GGA-PBEsol run on YAgSi in P63mc (remark: doubtful) finished: phonon-limited in-plane resistivity ρab at 300 K = 28.61 uOhm cm, c-axis ρe-ph at 300 K = 94.60 uOhm cm, electron-phonon coupling strength λ = 0.117, 300 K electron mean free path = 21.86 nm